Calculated properties

An O atom (bonded to 1 In, 1 Ga and 1 Zn at 1.81 to 2.12 Å) in amorphous InGaZnO4 (cooled at 270 K/ps) (defect-free, quenched sample 2) was studied in HSE06 on r2SCAN geometries (remark: such values missed their lab check; a learned potential made the glass), where its C_Q (e²qQ/h) of ¹⁷O equals 5.49 MHz.